compound & space group & theory & remark & highest Γ-point phonon frequency [cm^-1] \\
\hline
Na7TaAs4 & P-43m & r²SCAN+rVV10 & without LO-TO splitting & 265 \\
PbCuScS3 & C2/m & DFT (r2SCAN) & without LO-TO splitting & 323 \\
α-OsP4 & - & DFT (r2SCAN) & without LO-TO splitting & 532 \\
Li2HgOBr2 & Cmc21 & r²SCAN+rVV10 & without LO-TO splitting & 586 \\